Calculated properties

Formula	Space group	System	Method	ε⊥ (normal to the (0001) plane) [%]
NaAuC2N2	R-3	-0.5% biaxial strain in the (0001) plane	DFT-r2SCAN	0.232
Nb3RuN4	P3m1	-0.75% biaxial strain in the (0001) plane	DFT-PBEsol	0.824
SnSi5	P3m1	-1% biaxial strain in the (0001) plane	DFT-PBE	0.431
MgZn2O3	P3m1	+1.5% biaxial strain in the (0001) plane	DFT-r2SCAN	-1.748